First-principles data

Zn$_{2}$CdTe$_{3}$ (Cmc2$_{1}$)
functional: hybrid DFT (HSE06)
heat of formation: -0.61 eV atom⁻¹

CuGeP$_{2}$ (Ama2)
functional: SevenNet-0 (machine-learned potential)
heat of formation: 0.03 eV atom⁻¹

Ba$_{4}$NiBiO$_{8}$ (Cmmm)
functional: DFT (r2SCAN)
heat of formation: -2.22 eV atom⁻¹

NbRu3 (I4/mmm)
functional: DFT (r2SCAN)
a: 3.860 angstrom
cell parameter along the c axis: 7.834 angstrom
ρ: 11.27 g/cm³
⟨d$_{NN}$⟩: 2.729 angstrom
shortest center-to-vertex distance in the Nb coordination polyhedron: 2.729 angstrom
maximum distance from Nb to its first-shell neighbors: 2.750 angstrom

CrSiO3 (Pmma)
functional: r2SCAN+rVV10
remark: not the ground state
heat of formation: -2.56 eV atom⁻¹

BeHg3STe3 (Pmm2)
functional: PET-OMAD-S (machine-learned potential)
average volume per atom: 28.2 Å³/atom

C12H14Ru (P212121), at 3 GPa
functional: rVV10
remark: without LO-TO splitting
highest Γ-point phonon frequency: 3150 cm⁻¹

CsGeO6Cl (P312), +1.6% uniaxial strain along [11-20], other dimensions held
functional: r2SCAN+D3(BJ)
CBM effective mass: 0.70 m_0